Calculated properties

At the TASK level, In on Al's site near the interface of Al2O3 on As-terminated In0.5Ga0.5As(001) (0.4 Å into the amorphous Al2O3 from interface 1, the upper As-terminated (001) face of In0.5Ga0.5As against Al2O3, at a site bonded to 4 O) (remark: one site in one model; includes a wider rearrangement of the stack; not converged with the cell's size; the same calculation in HSE06 missed its lab check) shows a defect transition level (0/-2) above EV of In₀.₅Ga₀.₅As of 0.40 eV.